Computed values

amorphous In-Ga-Zn oxide (In:Ga:Zn = 2:1:3), In atom (bonded to 5 O; 2.98 Å from the defect) at an O vacancy holding two H (charge +2; as one H on metal and a hydroxyl; the missing O was bonded to 1 In and 2 Zn; nearest metals Zn at 1.9 Å, In at 2.2 Å, Zn at 2.4 Å, In at 3.1 Å and Zn at 3.6 Å) by HSE06 on r²SCAN geometries (remark: such values missed their lab check, which had only other elements; a learned potential made the glass) → quadrupole coupling C_Q of ¹¹⁵In -287 MHz
amorphous phase of In-Ga-Zn-O with 4:2:3 cation stoichiometry, In atom (bonded to 6 O; 3.80 Å from the defect) at an O vacancy holding one H (charge +1; as H on metal; the missing O was bonded to 2 In and 1 Zn; nearest metals In at 2.0 Å, Zn at 2.1 Å, In at 2.1 Å, Ga at 3.5 Å and In at 3.5 Å) by HSE06 on r²SCAN geometries (remark: such values missed their lab check, which had only other elements; a learned potential made the glass) → quadrupole coupling C_Q of ¹¹⁵In -113 MHz
amorphous phase of In-Ga-Zn-O with 3:1:2 cation stoichiometry, In atom (bonded to 6 O at 2.05 to 2.39 Å), defect-free, quenched sample 3 by LAK on r²SCAN geometries (remark: such values missed their lab check, which had only other elements; a learned potential made the glass) → quadrupole coupling C_Q of ¹¹⁵In -278 MHz
amorphous phase of In-Ga-Zn-O with 1:3:2 cation stoichiometry, In atom (bonded to 5 O; 3.42 Å from the defect) at an O vacancy (charge 0; the missing O was bonded to 1 In, 1 Ga and 1 Zn; nearest metals Ga at 1.4 Å, Zn at 1.6 Å, In at 2.4 Å, Ga at 3.1 Å and In at 3.4 Å) by LAK on r²SCAN geometries (remark: such values missed their lab check, which had only other elements; a learned potential made the glass) → quadrupole coupling C_Q of ¹¹⁵In -264 MHz
amorphous phase of In-Ga-Zn-O with 2:3:1 cation stoichiometry, In atom (bonded to 6 O at 2.08 to 2.30 Å), defect-free, quenched sample 1 by HSE06 on r²SCAN geometries (remark: such values missed their lab check, which had only other elements; a learned potential made the glass) → quadrupole coupling C_Q of ¹¹⁵In -290 MHz
amorphous In-Ga-Zn oxide (In:Ga:Zn = 1:2:1), In atom (bonded to 4 O; to 6 O without the defect; 2.52 Å from the defect) at an O vacancy holding one H (charge +1; as H on metal; the missing O was bonded to 3 In and 1 Ga; nearest metals In at 1.9 Å, In at 2.5 Å, In at 2.6 Å, Ga at 2.7 Å and Zn at 3.0 Å) by r2SCAN (remark: such values missed their lab check, which had only other elements; a learned potential made the glass; includes a lasting rearrangement of the glass) → quadrupole coupling C_Q of ¹¹⁵In -163 MHz, field-gradient asymmetry η 0.73
amorphous InGaZnO4 of low density (5.53 g/cm³), In atom (with a share of the trapped electrons; neighbours O at 2.07, 2.22, 2.32, 2.58 and 2.60 Å; nearest metal Ga at 2.69 Å; 1.82 Å from the defect) at an O vacancy (charge 0; the missing O was bonded to 2 In and 1 Ga; nearest metals Ga at 1.2 Å, In at 1.8 Å, In at 2.6 Å, Ga at 3.3 Å and Zn at 3.6 Å) by r2SCAN (remark: such values missed their lab check, which had only other elements; a learned potential made the glass) → quadrupole coupling C_Q of ¹¹⁵In -376 MHz, field-gradient asymmetry η 0.67
amorphous indium zinc oxide with an atomic In:Zn ratio of 1:1, In atom (bonded to 5 O; to 4 O without the defect; 3.93 Å from the defect) at an O vacancy holding one H (charge -1; as H on metal; the missing O was bonded to 2 In and 1 Zn; nearest metals In at 1.9 Å, Zn at 2.1 Å, In at 2.2 Å, In at 3.2 Å and Zn at 3.6 Å) by HSE06 on r²SCAN geometries (remark: such values missed their lab check, which had only other elements; a learned potential made the glass; the structure isn't a minimum in HSE06; it may ionize in a larger cell; metals trap two of the electrons, and in HSE06 such forms are almost never as stable as charge +1) → quadrupole coupling C_Q of ¹¹⁵In -323 MHz
amorphous In2O3, In atom (bonded to 6 O; 3.25 Å from the defect) at interstitial H (charge +1; as a hydroxyl; nearest metals In at 2.6 Å, In at 2.6 Å, In at 2.9 Å, In at 3.0 Å and In at 3.2 Å) by r2SCAN (remark: such values missed their lab check, which had only other elements; a learned potential made the glass) → quadrupole coupling C_Q of ¹¹⁵In 258 MHz, field-gradient asymmetry η 0.83
amorphous phase of In-Ga-Zn-O with 10:1:1 cation stoichiometry, In atom (bonded to 5 O at 2.08 to 2.29 Å), defect-free, quenched sample 2 by HSE06 on r²SCAN geometries (remark: such values missed their lab check, which had only other elements; a learned potential made the glass) → quadrupole coupling C_Q of ¹¹⁵In 132 MHz
amorphous phase of In-Ga-Zn-O with 2:1:2 cation stoichiometry, In atom (bonded to 6 O at 2.10 to 2.36 Å), defect-free, quenched sample 4 by HSE06 on r²SCAN geometries (remark: such values missed their lab check, which had only other elements; a learned potential made the glass) → quadrupole coupling C_Q of ¹¹⁵In -225 MHz
amorphous phase of In-Ga-Zn-O with 3:1:1 cation stoichiometry, In atom (bonded to 5 O; 3.99 Å from the defect) at interstitial H (charge -1; as a hydroxyl; nearest metals Zn at 2.5 Å, Ga at 2.5 Å, Zn at 2.5 Å, In at 2.6 Å and In at 2.8 Å) by r2SCAN (remark: such values missed their lab check, which had only other elements; a learned potential made the glass; it may ionize in a larger cell; metals trap two of the electrons, and in HSE06 such forms are almost never as stable as charge +1; includes a lasting rearrangement of the glass) → quadrupole coupling C_Q of ¹¹⁵In 209 MHz, field-gradient asymmetry η 0.38
amorphous indium zinc oxide with an atomic In:Zn ratio of 1:2, In atom (bonded to 6 O at 2.11 to 2.41 Å), defect-free, quenched sample 2 by HSE06 on r²SCAN geometries (remark: such values missed their lab check, which had only other elements; a learned potential made the glass) → quadrupole coupling C_Q of ¹¹⁵In -232 MHz
amorphous indium zinc oxide with an atomic In:Zn ratio of 1:5, In atom (bonded to 5 O; 3.38 Å from the defect) at interstitial H (charge -1; as a hydroxyl; nearest metals Zn at 2.4 Å, Zn at 2.4 Å, Zn at 2.6 Å, Zn at 2.8 Å and Zn at 2.9 Å) by HSE06 on r²SCAN geometries (remark: such values missed their lab check, which had only other elements; a learned potential made the glass; it may ionize in a larger cell; metals trap two of the electrons, and in HSE06 such forms are almost never as stable as charge +1; includes a lasting rearrangement of the glass; the sign means little, as η is near 1) → quadrupole coupling C_Q of ¹¹⁵In 260 MHz
amorphous phase of In-Ga-Zn-O with 2:2:1 cation stoichiometry, In atom (bonded to 5 O at 2.04 to 2.42 Å), defect-free, quenched sample 5 by r²SCAN with semicore states (remark: such values missed their lab check, which had only other elements; a learned potential made the glass) → quadrupole coupling C_Q of ¹¹⁵In -363 MHz
amorphous indium zinc oxide with an atomic In:Zn ratio of 2:1, In atom (bonded to 5 O; 3.05 Å from the defect) at interstitial H (charge -1; as H on metal; nearest metals Zn at 1.6 Å, In at 2.1 Å, In at 3.1 Å, In at 3.6 Å and Zn at 3.6 Å) by LAK on r²SCAN geometries (remark: such values missed their lab check, which had only other elements; a learned potential made the glass; usually not the lowest form at this charge) → quadrupole coupling C_Q of ¹¹⁵In 243 MHz
amorphous phase of In-Ga-Zn-O with 2:1:1 cation stoichiometry, In atom (bonded to 6 O; 3.41 Å from the defect) at interstitial H (charge -1; as H on metal; nearest metals Zn at 1.6 Å, In at 2.1 Å, Ga at 2.7 Å, Zn at 2.8 Å and In at 3.2 Å) by LAK on r²SCAN geometries (remark: such values missed their lab check, which had only other elements; a learned potential made the glass; usually not the lowest form at this charge) → quadrupole coupling C_Q of ¹¹⁵In 325 MHz
amorphous phase of In-Ga-Zn-O with 1:1:2 cation stoichiometry, In atom (bonded to 5 O; 3.62 Å from the defect) at interstitial H (charge +1; as a hydroxyl; nearest metals Zn at 2.3 Å, Ga at 2.4 Å, Ga at 2.7 Å, Zn at 2.9 Å and Zn at 3.1 Å) by LAK on r²SCAN geometries (remark: such values missed their lab check, which had only other elements; a learned potential made the glass; includes a lasting rearrangement of the glass; the sign means little, as η is near 1) → quadrupole coupling C_Q of ¹¹⁵In 268 MHz
amorphous indium zinc oxide with an atomic In:Zn ratio of 5:1, In atom (bonded to 5 O at 2.08 to 2.24 Å) (the higher in coupling of 2 such), defect-free, quenched sample 2 by r2SCAN (remark: such values missed their lab check, which had only other elements; a learned potential made the glass) → quadrupole coupling C_Q of ¹¹⁵In 287 MHz, field-gradient asymmetry η 0.52
amorphous In-Ga-Zn oxide (In:Ga:Zn = 5:1:3), In atom (bonded to 6 O; to 5 O without the defect; 3.60 Å from the defect) at an O vacancy (charge 0; the missing O was bonded to 3 In and 1 Ga; nearest metals In at 2.0 Å, In at 2.1 Å, In at 2.3 Å, Ga at 2.6 Å and In at 3.5 Å) by LAK on r²SCAN geometries (remark: such values missed their lab check, which had only other elements; a learned potential made the glass; it may ionize in a larger cell) → quadrupole coupling C_Q of ¹¹⁵In -315 MHz
amorphous In-Ga oxide (In:Ga = 3:1), In atom (bonded to 5 O and 1 H; to 6 O without the defect; 1.74 Å from the defect) at interstitial H (charge -1; as H on metal; nearest metals Ga at 1.7 Å, In at 1.7 Å, Ga at 2.6 Å, In at 2.9 Å and In at 3.4 Å) by HSE06 on r²SCAN geometries (remark: such values missed their lab check, which had only other elements; a learned potential made the glass; usually not the lowest form at this charge; includes a lasting rearrangement of the glass) → quadrupole coupling C_Q of ¹¹⁵In -253 MHz
amorphous phase of In-Ga-Zn-O with 5:1:6 cation stoichiometry, In atom (bonded to 5 O; 3.73 Å from the defect) at interstitial H (charge -1; as H on metal; nearest metals Zn at 1.7 Å, Zn at 1.7 Å, Ga at 2.8 Å, Zn at 3.0 Å and In at 3.1 Å) by r2SCAN (remark: such values missed their lab check, which had only other elements; a learned potential made the glass; usually not the lowest form at this charge) → quadrupole coupling C_Q of ¹¹⁵In -269 MHz, field-gradient asymmetry η 0.68